First-principles data

Calculations on hexagonal LuAuGe in P63mc (+0.5% uniaxial strain along [0001]) with GGA-PBEsol yield a strain energy E_s of 0.239 meV per atom and a uniaxial stress σ (positive in tension) of 0.769 GPa.

Calculations on orthorhombic BaPbTi2O6 in Amm2 with GGA-PBEsol yield a m_e* of 0.74 m_0.

Calculations on B2 LuAu with LAK yield a DOS within ~0.2 eV of E_F of 0.462 states/eV per atom and a mean Fermi speed of 7.967 10⁵ m/s.

With GGA-PBEsol, we obtain for Pd4SiGe3 in Pm (on the lattice of Ni4SiGe3) a DOS within ~0.2 eV of E_F of 0.220 states/eV per atom.